Computed values

compound	symmetry	functional	bulk modulus K [GPa]
BaSrAlTaO6	F-43m	DFT (PBEsol)	180
Ga3BP3Sb	P3m1	PET-OMAD-S (machine-learned potential)	78
KSnBr3	R3c	vdW-DF-cx	19
Rb2Cs2ThO4	C2/m	SevenNet-l3i5 (machine-learned potential)	22
thallium lithium iodide (Tl2Li3I5)	C2/m, No. 12	MACE-MPA-0 (machine-learned potential)	12
La2SH4	R-3m, No. 166	PET-OMat-S+D3(BJ) (machine-learned potential)	75
potassium copper oxide (KCuO)	Cmcm, No. 63	SevenNet-l3i5 (machine-learned potential)	27
La-Sc-Ag compound La2ScAg	P4mm, No. 99	DFT (PBEsol)	37
CaMgVI6	P312	rVV10	19
TaSbO5	P4/n, No. 85	SevenNet-0 (machine-learned potential)	58
In2GaBSbP3	Pmm2, No. 25	DFT (PBEsol)	75
lanthanum palladium germanide (La2PdGe)	Amm2, No. 38	DFT (PBEsol)	64